{"formula": "Rb4NaMn3Br12", "sg": "Im-3m", "xc": "r²SCAN+U+rVV10", "mean Bader basin volume (Rb) [Å³]": 29.8, "mean Bader basin volume (Na) [Å³]": 8.6, "mean Bader basin volume (Mn) [Å³]": 11.4, "mean Bader basin volume (Br) [Å³]": 37.3}
{"formula": "NbVSnC", "sg": "P-3m1", "xc": "r2SCAN meta-GGA", "elastic constant (C11) [GPa]": 261, "elastic constant (C12) [GPa]": 105, "elastic constant (C13) [GPa]": 107, "elastic constant (C33) [GPa]": 242, "elastic constant (C44) [GPa]": 89.1, "elastic constant (C14) [GPa]": -6.7}